Calculated properties

Crystal	Space group	Theory	Result
monoclinic Ru3Ba2O10	C2/m, #12	DFT-r2SCAN	largest atom-resolved magnetic moment 1.44 μ_B; volume magnetization μ0M 0.00 T; E(lowest non-FM order) − E(FM) -90 meV per magnetic atom
(110)-oriented cubic Ni2Mg surface	Fd-3m, #227	r2SCAN+rVV10	work function Φ 4.16 eV